Computed values

Within revPBE, MnP-type NiSi (Pnma) is found to have a density of states N(E) averaged over approximately EF ± 0.2 eV of 0.247 states/eV per atom.